First-principles data

formula; space group; method; onset of direct absorption at 1 per μm [eV]; calculated onset above band gap [eV]; onset of direct absorption at 10 per μm [eV]; direct absorption at 589 nm [per μm]; efficiency of an ideal solar cell 0.5 μm thick by direct absorption [%]
BeS2Zn; R3m; r2SCAN shifted to the HSE06 gap; 4.54; 0.65; 5.40; 0.00; 0.0
Cl2Cs2F2Pb; I4/mmm; r2SCAN+rVV10 shifted to the HSE06 gap; 4.37; 0.01; 5.33; 0.00; 0.0
La2(HPO3)3·H2O; C2/c; r2SCAN shifted to the HSE06 gap; 7.26; 0.02; 7.70; 0.00; 0.0
C12H24MnN10O8; P-1; r2SCAN+rVV10 shifted to the HSE06 gap; 5.07; 1.52; 5.13; 0.00; 0.1
Br10N5P5; P-1; r2SCAN+rVV10 shifted to the HSE06 gap; 4.74; 0.15; 5.10; 0.00; 0.0
C14H15FeNO2; P21; r2SCAN+rVV10 shifted to the HSE06 gap; 4.62; 0.02; 4.71; 0.00; 0.0
BaBe2F8Tl2; R-3m; r2SCAN+rVV10 shifted to the HSE06 gap; 6.22; 0.12; 6.22; 0.00; 0.0
C7H5BrClNO2; P1; r2SCAN+rVV10 shifted to the HSE06 gap; 4.40; 0.00; 4.48; 0.00; 0.0
Ba4F6O; P42/nmc; r2SCAN shifted to the HSE06 gap; 5.23; 0.20; 6.43; 0.00; 0.0
B5F3O7Pb; Cmc21; r2SCAN shifted to the HSE06 gap+SOC; 6.30; 0.08; 6.36; 0.00; 0.0
As2O8Th2; Cm; r2SCAN shifted to the HSE06 gap; 4.89; 0.17; 4.98; 0.00; 0.0
O8P3Rb; P-3; r2SCAN shifted to the HSE06 gap; 7.95; 0.72; 8.25; 0.00; 0.0
Be2O7Si2Sr; Pmn21; r2SCAN shifted to the HSE06 gap; 7.96; 0.60; 8.64; 0.00; 0.0
O4ScSe; Pc; r2SCAN shifted to the HSE06 gap; 5.02; 0.18; 5.22; 0.00; 0.0
Rb4PaNp3O12; C2/m; r2SCAN shifted to the HSE06 gap; 3.30; 0.25; 3.33; 0.00; 1.9
BeGeO4Sr; I-4; r2SCAN shifted to the HSE06 gap; 6.30; 0.11; 7.01; 0.00; 0.0
C6H16Cl2GeN8; C2/c; r2SCAN+rVV10 shifted to the HSE06 gap; 4.44; 0.07; 4.91; 0.00; 0.0
ZnSeO4·H2O; C2/c; r2SCAN shifted to the HSE06 gap; 5.96; 0.85; 6.54; 0.00; 0.0
Fe2NiO8P2; P21; r2SCAN+U shifted to the HSE06 gap; 3.65; 0.28; 5.50; 0.00; 0.6
Fr2Ga2O7Sb2; P-3m1; r2SCAN shifted to the HSE06 gap; 4.77; 0.07; 4.85; 0.00; 0.0
COS; R3m; r2SCAN+rVV10 shifted to the HSE06 gap; 6.07; 0.18; 6.07; 0.00; 0.0
C8H34Co4N4O18P6; P-1; r2SCAN+rVV10 shifted to the HSE06 gap; 5.21; 0.00; 7.91; 0.00; 0.0
BaF6Tl2Zn; R-3; r2SCAN shifted to the HSE06 gap; 5.52; 0.21; 5.63; 0.00; 0.0
C2H6O2N4; P21/c; r2SCAN+rVV10 shifted to the HSE06 gap; 4.68; 0.14; 5.47; 0.00; 0.0